Crystal, Space group, Theory, Result
Cs2LaS4U, P2/m, r2SCAN+rVV10, calculated whole band gap of the insulating spin 2.85 eV
Ce2S5Th, Pnma, r2SCAN, energy above hull 0.0 meV/atom; cohesive energy 5.99 eV/atom; density 5.83 g/cm³; formation energy with spin-orbit coupling -2.401 eV/atom
I6MgPu, P-31m, r2SCAN+rVV10, distance to the next valence band of its spin 0.07 eV
SrMgAu, Pnma, r2SCAN, volume 26 Å³/atom
Cl8Co2CsIn, R-3, HSE06, calculated least direct gap 3.76 eV
GdMnB4, Pbam, r2SCAN, resistivity times mean free path along worst axis 40.5 ×10⁻¹⁶ Ω m²; spin polarisation of current 2 %
CF2SmTb, P3m1, r2SCAN, nearest neighbours (Tb–F) 2.39 Å; nearest neighbours (Sm–F) 2.45 Å; nearest neighbours (Tb–C) 2.56 Å
CFeMn2, P21/c, r2SCAN, magnetisation 0.57 T; spin polarisation at Fermi level 3 %